Simulation summary

Q: What does LAK + Landauer transport give for the Σ3 asymmetric tilt grain boundary with (55-1) and (117) boundary planes about the [1-10] axis in CsCl-type NiAl (remark: the same calculation in r2SCAN missed its lab check on pure metals' clean boundaries; a lower structure may exist)?
A: The area-specific resistance is 0.744 fΩ m², the R̄ (incident from (55-1) grain) is 44.5 %, the R̄ (incident from (117) grain) is 41.3 % and the Landauer conductance per unit cross-sectional area is 0.5767 ×10¹⁵ S/m².

Task: estimate the r²SCAN + Landauer transport result for the Σ7 (321)[-111] symmetric tilt grain boundary in CsCl-type IrAl (remark: this method missed its lab check on pure metals' clean boundaries; may not be converged).
Answer: area-specific resistance 6.29 fΩ m², mean electron reflection probability 66.2 % and Landauer conductance per unit cross-sectional area 0.1052 ×10¹⁵ S/m²